Co4 Cu3 (I4/mmm); EAM (force field) (remark: without LO-TO splitting); highest-frequency Γ mode without LO–TO splitting 297 cm⁻¹
C7H3F2N (P21/m), at 1 GPa; r2SCAN+D3(BJ) (remark: without LO-TO splitting); highest-frequency Γ mode without LO–TO splitting 3255 cm⁻¹
Cr2 Nb1 O8 V1 (Pmmm); PET-OMat-S (machine-learned potential) (remark: without LO-TO splitting); highest-frequency Γ mode without LO–TO splitting 798 cm⁻¹
C1 Hf1 Nb1 Pb1 (P$\bar{3}$m1); PET-OMAD-S (machine-learned potential) (remark: without LO-TO splitting); highest-frequency Γ mode without LO–TO splitting 614 cm⁻¹
Ga5 N1 P4 (Imm2); GFN1-xTB (tight binding) (remark: without LO-TO splitting); highest-frequency Γ mode without LO–TO splitting 400 cm⁻¹
Ge6 S1 Se4 Te1 (Cm); PET-OMAD-S (machine-learned potential) (remark: without LO-TO splitting); highest-frequency Γ mode without LO–TO splitting 231 cm⁻¹
Au2 Pd3 Sn3 (R$\bar{3}$m); PET-OMAD-S (machine-learned potential) (remark: without LO-TO splitting); highest-frequency Γ mode without LO–TO splitting 197 cm⁻¹
Bi8 Ni1 Rh2 Zn1 (I4/mmm); PBEsol (remark: without LO-TO splitting); highest-frequency Γ mode without LO–TO splitting 132 cm⁻¹
As2 Bi1 La4 Te1 (P2/m); PBEsol (remark: without LO-TO splitting); highest-frequency Γ mode without LO–TO splitting 162 cm⁻¹
U1 V2 (Fd$\bar{3}$m); SevenNet-0 (machine-learned potential) (remark: without LO-TO splitting); highest-frequency Γ mode without LO–TO splitting 284 cm⁻¹
As2 Be4 Cs1 P1 (C2/m); SevenNet-0 (machine-learned potential) (remark: without LO-TO splitting); highest-frequency Γ mode without LO–TO splitting 533 cm⁻¹
Ag2 Al2 Y1 (I4/mmm); PBEsol (remark: without LO-TO splitting); highest-frequency Γ mode without LO–TO splitting 294 cm⁻¹